TiNbTc<sub>2</sub>(311) (Fm-3m, No. 225) by DFT (r2SCAN) → surface energy 3.12 J/m2
MgHf<sub>3</sub>N(001) (Cmcm, No. 63) by DFT (r2SCAN) → surface energy 1.66 J/m2
Sc<sub>5</sub>Ge<sub>3</sub>(10-12) (P6<sub>3</sub>/mcm, No. 193) by r2SCAN+rVV10 → surface energy 1.54 J/m2
Sb<sub>2</sub>OS<sub>2</sub>(10-1) (P-1, No. 2) by r2SCAN+rVV10 → surface energy 0.20 J/m2
HfNiAu(210) (Pnma, No. 62), no spin by DFT (r2SCAN) → surface energy 1.62 J/m2
Hg3CdSe4 (Pmn21), (120) surface by r2SCAN+rVV10 → surface energy 0.30 J/m2
Cs<sub>3</sub>Mo<sub>2</sub>Cl<sub>9</sub>(11-20) (P6<sub>3</sub>/mmc, No. 194) by r2SCAN+U+rVV10 → surface energy 0.22 J/m2
BaCaSb<sub>3</sub>(110) (Pnna, No. 52) by r2SCAN+rVV10 → surface energy 0.56 J/m2
Co<sub>2</sub>AlSi<sub>2</sub>(11-20) (P-3m1, No. 164), no spin by DFT (r2SCAN) → surface energy 1.82 J/m2
Mg<sub>7</sub>Ta<sub>16</sub>AsO<sub>48</sub>(111) (Fmmm, No. 69) by DFT (r2SCAN) → surface energy 1.36 J/m2
LaPdIn(11-20) (P-62m, No. 189) by DFT (r2SCAN) → surface energy 1.06 J/m2
KTl2BSe3 (P21/m), (10-2) surface by r2SCAN+rVV10 → surface energy 0.27 J/m2
ScReAl (Cmcm), (021) surface by DFT (r2SCAN) → surface energy 1.98 J/m2
Nb<sub>3</sub>C(210) (Pmmn, No. 59) by DFT (r2SCAN) → surface energy 2.69 J/m2
K<sub>4</sub>Na<sub>2</sub>Si<sub>6</sub>O<sub>15</sub>(100) (C2/c, No. 15) by DFT (r2SCAN) → surface energy 0.73 J/m2
ScAsO<sub>3</sub>(11-26) (R3c, No. 161) by DFT (r2SCAN) → surface energy 0.22 J/m2